{"formula": "BH3 on Ir(111) with one fcc-hollow O per four surface Ir atoms in a (2×2) arrangement", "case": "coverage 0.98 per nm², intact", "xc": "vdW-DF2", "remark": "at best metastable, as a reacted form is lower in r2SCAN+rVV10", "shortest adsorbate–surface B–Ir distance [Å]": 2.13}